DFT results

At the r2SCAN level, the (010) surface of NbGaSi (space group Cmcm) (remark: on (010), next to Nb) shows a kinetic barrier to dissociative adsorption of H₂ gas with the r2SCAN meta-GGA of 0.34 eV, an energy barrier for H₂ dissociation from the molecularly adsorbed state (r²SCAN) of 0.48 eV and a r2SCAN transition-state energy for H₂ dissociation of 0.34 eV. At the r2SCAN level, Ba5Ta2O9(O2) (space group Cmcm) shows a heat of formation of -3.04 eV/atom. At the r²SCANh level, O40 Sn3 Te1 Ti16 (space group No. 1) shows a total magnetic moment per atom of 0.00 Bohr magnetons per atom. According to DD-r²SCANH with spin-orbit coupling, Os1 P4 Si2 (space group No. 8) has a computed band gap of 1.03 eV. According to r²SCAN+rVV10, Ir3 Os1 (space group No. 221) has a heat of formation of 0.03 eV/atom. At the r²SCAN+U, scaled to measurement level, Ca2BiO2(AsO4) (space group Cmc21) shows a r²SCAN+U emission energy Eem of Mn²⁺ of 1.92 eV. According to HSE06, K40Cu7GaO16Se8 (space group Imm2) has a heat of formation of -1.13 eV/atom. According to r²SCAN+rVV10, B12 Ba11 Ca7 N24 (space group No. 12) has a total magnetic moment per atom of 0.00 Bohr magnetons per atom. According to r2SCAN, Co4 Ge1 P3 (space group No. 11) has an energy relative to the most stable decomposition products of 5 meV atom⁻¹ and an electronic density of states at the Fermi level N(EF) of 0.32 per eV per atom. According to r2SCAN, Ta4WCN4 (space group C2) has an average volume per atom of 10.7 Å3/atom. According to r2SCAN, the (001) surface of CuV4O10 (space group C2/m) has a work function Φ of 5.19 eV. According to r2SCAN, C6 Ge5 Hf12 Pb1 (space group No. 189) has an average volume per atom of 16.2 Å3/atom. At the r2SCAN level, Ni5 Sn4 Zr4 (space group No. 215) shows a density ρ of 8.05 g/cm^3, an energy relative to the most stable decomposition products of 59 meV atom⁻¹, a cohesive energy per atom of 5.18 eV/atom and an electronic density of states at the Fermi level N(EF) of 0.30 per eV per atom. According to HSE06, As3 B1 Ga2 (space group No. 36) has a computed lowest direct bandgap of 1.52 eV and a computed SOC-corrected band gap of 1.42 eV. At the r²SCAN+rVV10 level, Bi1 K1 Ti2 W5 (space group No. 129) shows an elastic shear modulus of 38 GPa and a tensile modulus of 94 GPa. According to r2SCAN, Ag1 Al1 F6(011̄2) (space group No. 148) has an E_vac − E_VBM (semilocal DFT) of 9.58 eV and a χ (semilocal DFT) of 8.23 eV.